DFT results

Ga2S3 (Cc) (on the lattice of Ga2Se3) was studied in PBE (remark: doubtful), where its harmonic mean of the directional hole effective masses equals 0.977 m₀.
trigonal Nb3Mn8Al (P3m1, #156) (under biaxial strain of -2% in the (0001) plane) was studied in PBE, where its net spin moment equals 0.07 μB/atom.